amorphous HfO2 with 6.7 F atoms/nm², surface F atom (bonded to Hf; accepting an H bond from N; 1.6 Å below the adsorbate-free surface's top heavy atom) beside intact adsorbed NH3, adsorbed at an areal density of 0.84/nm²
functional: r²SCAN ΔSCF on r²SCAN+rVV10 geometries
remark: its lab check passed, but had no case like this; one small patch, and a learned potential made the glass; the surface is metastable, as it has a lower form; a bond of the surface opens
BE(F 1s) relative to E_vac of the surface prior to adsorption (single-line experimental calibration): 690.55 eV

bare TiO2 rutile (110) surface, F atom (bonded to 3 Ti of the surface) of reacted MoF6 (split into F4MoO (with O from the slab, on O and Ti) and 2 × F (on Ti)), adsorbed at an areal density of 0.87/nm²
functional: HSE06 ΔSCF on r²SCAN+rVV10 geometries
remark: its lab check passed, but had no case like this; other products may be lower
BE(F 1s) relative to E_vac of the surface prior to adsorption (single-line experimental calibration): 691.48 eV

amorphous HfO2 on amorphous SiO2, added F atom (bonded to 1 Si at 1.63 Å and 1 Hf at 2.34 Å with an angle of 124°; 0.1 Å into the amorphous HfO2 from the interface) at an O vacancy with added 2 F (charge 0; 0.5 Å into the amorphous HfO2 from the interface) in a stack
functional: r²SCAN ΔSCF on HSE06 geometries
remark: atoms' shifts narrowly missed their lab check; one small model of the interface; includes a wider rearrangement of the stack
F 1s peak position (binding energy, amorphous HfO2 VBM at zero, calibrated to one experimental peak): 685.69 eV

bare β-Si3N4 (0001) surface, F atom (in F4Mo; bonded to Mo, and to Si of the surface) of reacted MoF6 (split into F3Mo (on N) and 3 × F (on Si)), adsorbed at an areal density of 0.67/nm²
functional: r²SCAN ΔSCF on r²SCAN+rVV10 geometries
remark: its lab check passed, but had no case like this; the surface is metastable, as it has a lower form; other products may be lower
BE(F 1s) relative to E_vac of the surface prior to adsorption (single-line experimental calibration): 692.65 eV